DFT results

* Cs2KCu44Ag6 intermetallic (P-3): r2SCAN density ρ 7.00 g cm⁻³, energy relative to the most stable decomposition products 39 meV/atom, cohesive energy of the solid 3.56 eV per atom, total density of states (TDOS) at EF 0.32 per eV per atom
* Mg2Ti2GaB5 (P-3m1): r2SCAN density ρ 3.95 g cm⁻³, energy relative to the most stable decomposition products 42 meV/atom, cohesive energy of the solid 5.35 eV per atom, total density of states (TDOS) at EF 0.17 per eV per atom
* Tl12Ru12O41 (thallium ruthenium oxide) (Imm2): r2SCAN density ρ 8.93 g cm⁻³, energy relative to the most stable decomposition products -3 meV/atom, cohesive energy of the solid 4.39 eV per atom
* PbHg10Ge4Te20 (I-4): r2SCAN density ρ 7.02 g cm⁻³, energy relative to the most stable decomposition products 25 meV/atom, cohesive energy of the solid 2.10 eV per atom
* TaAg3Po4 (P-43m): r2SCAN+rVV10 density ρ 8.25 g cm⁻³, energy relative to the most stable decomposition products 56 meV/atom, cohesive energy of the solid 3.42 eV per atom
* NaPO3 (C2/c): r2SCAN density ρ 2.58 g cm⁻³, energy relative to the most stable decomposition products 32 meV/atom, cohesive energy of the solid 4.97 eV per atom; vs experimental value: NaPO3 (phase not stated): density = 2.58 g/cm³
* GaAlSb2 (gallium aluminum antimonide) (R3m): r2SCAN+rVV10 density ρ 4.90 g cm⁻³, energy relative to the most stable decomposition products 3 meV/atom, cohesive energy of the solid 3.31 eV per atom
* BiCdO2Br (P4mm): r2SCAN+D4 density ρ 6.78 g cm⁻³